{"compound": "orthorhombic Hf2ZrCrN4", "space_group": "Pmmm", "method": "PET-OMat-S (machine-learned potential)", "wavenumber of the lowest-lying optical phonon at the Brillouin zone centre (negative if imaginary) [cm-1]": 108.7}
{"compound": "rhombohedral BaCa2Cu2Si2", "space_group": "R-3m", "method": "MACE-MPA-0 (machine-learned potential)", "wavenumber of the lowest-lying optical phonon at the Brillouin zone centre (negative if imaginary) [cm-1]": 49.48}
{"compound": "rhombohedral CdGe2", "space_group": "R-3m", "method": "r2SCAN", "wavenumber of the lowest-lying optical phonon at the Brillouin zone centre (negative if imaginary) [cm-1]": 45.39}
{"compound": "tetragonal CeRu2As2", "space_group": "I4/mmm", "method": "PET-OMat-S (machine-learned potential)", "wavenumber of the lowest-lying optical phonon at the Brillouin zone centre (negative if imaginary) [cm-1]": 89.92}
{"compound": "RuNi5Si6", "space_group": "Pmm2", "method": "r2SCAN", "wavenumber of the lowest-lying optical phonon at the Brillouin zone centre (negative if imaginary) [cm-1]": 87.69}
{"compound": "trigonal Cd3HgSeTe3", "space_group": "P3m1", "method": "PET-OMat-S (machine-learned potential)", "wavenumber of the lowest-lying optical phonon at the Brillouin zone centre (negative if imaginary) [cm-1]": 20.73}
{"compound": "orthorhombic BaAg2SiO3Se", "space_group": "Cmm2", "method": "PBEsol", "wavenumber of the lowest-lying optical phonon at the Brillouin zone centre (negative if imaginary) [cm-1]": -25.83}
{"compound": "Ga5N2P2As", "space_group": "Imm2", "method": "PBEsol", "wavenumber of the lowest-lying optical phonon at the Brillouin zone centre (negative if imaginary) [cm-1]": 67.65}